Calculated properties

Crystal, Symmetry, System, Theory, Result
Al2MgO4 spinel, No. 227, -2% (110) biaxial strain, rigid-ion Morse (force field), "energy relative to the unstrained cell 8.621 meV/atom; mean in-plane stress, positive in tension -7.328 GPa"
Ba2BiSbO6, C2/m, +2% uniaxial strain along [100], PET-OMat-S (machine-learned potential), "energy relative to the unstrained cell 2.880 meV/atom; uniaxial stress, positive in tension 2.881 GPa"
c-BN, -, +1.2% [111] uniaxial strain, CHGNet 0.3.0 (machine-learned potential), "energy relative to the unstrained cell 1.439 meV/atom; uniaxial stress, positive in tension 6.758 GPa"
Zn3S2Se, No. 160, "(0001) plane strained biaxially by +4.5%, remaining dimensions unchanged", SevenNet-l3i5+D3(BJ) (machine-learned potential), "energy relative to the unstrained cell 39.20 meV/atom; mean in-plane stress, positive in tension 6.118 GPa"
Ga4CdP4Se, No. 160, "uniaxially strained by +1% along [0001], zero transverse strain", MACE-MPA-0 (machine-learned potential), "energy relative to the unstrained cell 0.950 meV/atom; uniaxial stress, positive in tension 1.356 GPa"
Mg5CaSe6, No. 12, -1% (100) biaxial strain, r²SCAN+rVV10, "energy relative to the unstrained cell 1.853 meV/atom; mean in-plane stress, positive in tension -1.421 GPa"
ZnMg5S2Te4, No. 156, +1.2% (0001) biaxial strain, DFT-PBEsol, "energy relative to the unstrained cell 1.947 meV/atom; mean in-plane stress, positive in tension 0.898 GPa"
Pb3SeTe2, No. 71, +1% (001) biaxial strain, DFT-PBEsol, "energy relative to the unstrained cell 1.760 meV/atom; mean in-plane stress, positive in tension 0.874 GPa"
1T-SnSe2, No. 164, "uniaxially strained by +2% along [0001], zero transverse strain", r²SCAN+D3(BJ), "energy relative to the unstrained cell 0.733 meV/atom; uniaxial stress, positive in tension 0.489 GPa"
zinc-blende ZnSe, F-43m, +0.75% uniaxial strain along [110], LDA+U, "energy relative to the unstrained cell 0.279 meV/atom; uniaxial stress, positive in tension 0.633 GPa"
SnCs2BrCl3I2, No. 42, "(100) plane strained biaxially by +3%, remaining dimensions unchanged", DFT-PBEsol, "energy relative to the unstrained cell 4.587 meV/atom; mean in-plane stress, positive in tension 0.625 GPa"
Li2H4O2BrI, No. 25, +1% [001] uniaxial strain, SevenNet-0+D3(BJ) (machine-learned potential), "energy relative to the unstrained cell 0.135 meV/atom; uniaxial stress, positive in tension 0.317 GPa"